First-principles data

## baddeleyite-type hafnium dioxide, Au-for-Hf substitution, M$_{tot}$ = 0 μ_B at q = +1, M$_{tot}$ = 1 μ_B at q = 0, metastable state at q = 0
HISS results
remark: one charge is never the lowest (negative U); such values missed their lab check
E$_{em}$ for electron capture at q = +1 (vertical, if radiative): 2.99 eV
vertical excitation energy from the defect level to the CBM, initial charge state 0: 5.86 eV

## wurtzite gallium(III) nitride (space group P6$_{3}$mc), interstitial Ir atom, M$_{tot}$ = 0 μ_B at q = +3, M$_{tot}$ = 1 μ_B at q = +2, metastable state at q = +2
DD-r2SCAN results
remark: one charge is never the lowest (negative U); such values missed their lab check
E$_{em}$ for electron capture at q = +3 (vertical, if radiative): 0.84 eV
vertical excitation energy from the defect level to the CBM, initial charge state +2: 3.00 eV
E$_{em}$ for hole capture at q = +2 (vertical, if radiative): 0.69 eV
E$_{abs}$ for hole photoemission to the valence band from q = +3 (vertical): 2.85 eV

## bixbyite In2O3 (space group Ia-3), Cr on In's site, on the In site with 6 O neighbours at a mean 2.18 Å, net spin 2 μB at charge +1 and 3 μB at charge 0, in a metastable form at charge +1
DD-r2SCAN results
remark: the host also self-traps holes; such values missed their lab check
E$_{em}$ for hole capture at q = 0 (vertical, if radiative): 0.27 eV
E$_{abs}$ for hole photoemission to the valence band from q = +1 (vertical): 2.16 eV

## β-silicon nitride, Pt-for-Si substitution, total magnetic moment 0 μB for q = 0 and 1 μB for q = -1
DD-r2SCAN results
remark: a lower electronic state was found; such values missed their lab check
E$_{em}$ for electron capture at q = 0 (vertical, if radiative): 3.67 eV
vertical excitation energy from the defect level to the CBM, initial charge state -1: 5.33 eV
E$_{em}$ for hole capture at q = -1 (vertical, if radiative): 1.62 eV
E$_{abs}$ for hole photoemission to the valence band from q = 0 (vertical): 3.28 eV

## alpha-Al2O3 (space group R-3c), interstitial Au, net spin 0 μB at charge +3 and 1 μB at charge +2, in a metastable form at charge +2
HSE06 results
remark: the same atoms are lower as another defect; such energies were too low in their lab check
E$_{em}$ for electron capture at q = +3 (vertical, if radiative): 4.79 eV
vertical excitation energy from the defect level to the CBM, initial charge state +2: 7.18 eV
E$_{em}$ for hole capture at q = +2 (vertical, if radiative): 0.93 eV
E$_{abs}$ for hole photoemission to the valence band from q = +3 (vertical): 3.32 eV

## quartz (silicon dioxide) (space group P3$_{2}$21), Hg-for-Si substitution, M$_{tot}$ = 0 μ_B at q = 0, M$_{tot}$ = 1 μ_B at q = -1, metastable state at q = 0
HSE06 results
remark: a lower electronic state was found; such energies were too low in their lab check
E$_{em}$ for electron capture at q = 0 (vertical, if radiative): 4.09 eV
vertical excitation energy from the defect level to the CBM, initial charge state -1: 6.54 eV
E$_{em}$ for hole capture at q = -1 (vertical, if radiative): 1.28 eV
E$_{abs}$ for hole photoemission to the valence band from q = 0 (vertical): 3.73 eV

## c-silicon, interstitial Rh atom, total magnetic moment 1 μB for q = 0 and 0 μB for q = -1
HSE06 results
remark: such energies were too low in their lab check
E$_{em}$ for electron capture at q = 0 (vertical, if radiative): 0.48 eV
vertical excitation energy from the defect level to the CBM, initial charge state -1: 0.79 eV
E$_{em}$ for hole capture at q = -1 (vertical, if radiative): 0.35 eV
E$_{abs}$ for hole photoemission to the valence band from q = 0 (vertical): 0.66 eV

## IGZO (InGaZnO$_{4}$) (space group P2/m), Ag-for-Ga substitution, ordered-cation model, N↑ − N↓ equivalent to 0 μB at q = 0 and 1 μB at q = -1
DD-r2SCAN results
remark: such values missed their lab check
E$_{em}$ for electron capture at q = 0 (vertical, if radiative): 1.17 eV
vertical excitation energy from the defect level to the CBM, initial charge state -1: 3.12 eV
E$_{em}$ for hole capture at q = -1 (vertical, if radiative): 0.96 eV
E$_{abs}$ for hole photoemission to the valence band from q = 0 (vertical): 2.92 eV

## monoclinic zirconium oxide, Re-for-Zr substitution, total magnetic moment 2 μB for q = +1 and 3 μB for q = 0
HSE06 results
remark: a lower electronic state was found; such energies were too low in their lab check
E$_{em}$ for electron capture at q = +1 (vertical, if radiative): 0.67 eV
vertical excitation energy from the defect level to the CBM, initial charge state 0: 3.72 eV

## monoclinic gallia, interstitial N atom, M$_{tot}$ = 2 μ_B at q = +1, M$_{tot}$ = 1 μ_B at q = 0, metastable state at q = +1
DD-r2SCAN results
remark: the host also self-traps holes; such values missed their lab check
E$_{em}$ for hole capture at q = 0 (vertical, if radiative): 1.41 eV
E$_{abs}$ for hole photoemission to the valence band from q = +1 (vertical): 4.46 eV

## zinc-blende SiGe (space group F-43m), S on Si's site, an ordered alloy, net spin 1 μB at charge +1 and 0 μB at charge 0
HSE06 results
remark: such energies were too low in their lab check
E$_{em}$ for electron capture at q = +1 (vertical, if radiative): 0.28 eV
vertical excitation energy from the defect level to the CBM, initial charge state 0: 0.33 eV
E$_{em}$ for hole capture at q = 0 (vertical, if radiative): 0.76 eV
E$_{abs}$ for hole photoemission to the valence band from q = +1 (vertical): 0.81 eV

## zinc-blende InP (space group F-43m), Ir on In's site, net spin 0 μB at charge +2 and 1 μB at charge +1
HISS results
remark: such values missed their lab check
E$_{em}$ for electron capture at q = +2 (vertical, if radiative): 1.16 eV
vertical excitation energy from the defect level to the CBM, initial charge state +1: 1.59 eV
E$_{em}$ for hole capture at q = +1 (vertical, if radiative): 0.14 eV
E$_{abs}$ for hole photoemission to the valence band from q = +2 (vertical): 0.57 eV